PET-OMat-S+D3(BJ) (machine-learned potential) run on Na2LiS3 [Amm2, No. 38], at 4.5 GPa finished: volume = 17.6 Å³ per atom
DFT-PBE run on ScAlN2 [Pmmn, No. 59] finished: formation energy = -1.48 eV per atom